HSE06 predicts that a Cd-on-Ga substitution (Cd_Ga) in Mo₂GaC MAX phase (site fraction 1/8) has a density of states within about 0.4 eV of the Fermi energy of 0.422 states/eV per atom.

HSE06 predicts that a Ga-on-Pt substitution (Ga_Pt) in Ir₂Pt (I4/mmm) (site fraction 1/9) has a density of states within about 0.4 eV of the Fermi energy of 0.778 states/eV per atom.

r2SCAN+SOC predicts that Zr₅Sn₄ (P6₃/mcm) has a density of states within about 0.4 eV of the Fermi energy of 0.552 states/eV per atom.

r2SCAN+SOC gives Ta₂Au (P4/nmm) a density of states within about 0.4 eV of the Fermi energy of 0.670 states/eV per atom.

GGA-PBEsol predicts that a Rb-on-Ba substitution (Rb_Ba) in BaSb₂P (C2/m) (site fraction 1/8) has a density of states within about 0.4 eV of the Fermi energy of 0.300 states/eV per atom.

r²SCAN gives a Cd-on-Zn substitution (Cd_Zn) in Sc₄AgZn (P4/mmm) (site fraction 1/4) a density of states within about 0.4 eV of the Fermi energy of 1.292 states/eV per atom.

GGA-PBEsol predicts that BaCu₄P₂ (P2/m) has a density of states within about 0.4 eV of the Fermi energy of 0.362 states/eV per atom.

GGA-PBEsol gives a B-on-C substitution (B_C) (next to 3 Hf and 3 Zr) in Hf₃ZrC₂N₂ (R3m) (site fraction 1/8) a density of states within about 0.4 eV of the Fermi energy of 0.228 states/eV per atom.

GGA-PBEsol predicts that ZrNbMoIr (F-43m) has a density of states within about 0.4 eV of the Fermi energy of 0.465 states/eV per atom.

GGA-PBEsol gives a neutral Ta-on-Zr antisite in a sheet of Zr2TaS6 (27-atom cell) (remark: doubtful: this method may have relaxed the cell to another structure than the given one) a density of states within about 0.4 eV of the Fermi energy of 0.424 states/eV per atom.

BEEF-vdW predicts that a neutral vacancy on the Pt sublattice (V_Pt) (site 5 of 5) in WPt₁₄Pd (P4/mmm) (32 atoms per supercell) has a density of states within about 0.4 eV of the Fermi energy of 1.182 states/eV per atom.

r²SCAN gives a neutral interstitial C atom (Cᵢ) in ordered ScTe₀.₅Se₀.₅ (P6̄m2) (48 atoms per supercell) a density of states within about 0.4 eV of the Fermi energy of 0.635 states/eV per atom.

r²SCAN predicts that Ag substituting for Fe (site 2 of 5) in Fe5Co2Ni (R3m) (1 in 20) has a density of states within about 0.4 eV of the Fermi energy of 0.617 states/eV per atom, an electron spin polarization in an energy window around EF of -53.97 %, a M_tot per cell of 71.38 μB and a maximum site-projected spin moment of 3.027 μB.

r2SCAN+D3(BJ)-ATM predicts that a Cd-on-In substitution (Cd_In) (6-fold site) in SrIn₅ (F4̄3m) (site fraction 1/20) (remark: doubtful) has a density of states within about 0.4 eV of the Fermi energy of 0.457 states/eV per atom.

AM05 gives a neutral B interstitial in RhPd7 (Fm-3m) (32-atom cell) a density of states within about 0.4 eV of the Fermi energy of 1.597 states/eV per atom.

BEEF-vdW gives a neutral Pd interstitial (Pdᵢ) in CaPd₄Al₆ (P6̄m2) (33 atoms per supercell) a density of states within about 0.4 eV of the Fermi energy of 0.329 states/eV per atom.